DFT results

When an O atom (bonded to 1 In and 2 Ga; 2.65 Å from the defect) at an O vacancy holding two H (charge +2; as one H on metal and a hydroxyl; the missing O was bonded to 2 In and 1 Zn; nearest metals In at 2.1 Å, Zn at 2.1 Å, In at 2.2 Å, Ga at 2.9 Å and Zn at 3.4 Å) in amorphous phase of InGaZnO$_4$ (3 K/ps quench) is calculated with HSE06 on r2SCAN geometries (remark: such values missed their lab check; a learned potential made the glass), the ¹⁷O quadrupolar coupling constant C_Q is 4.67 MHz.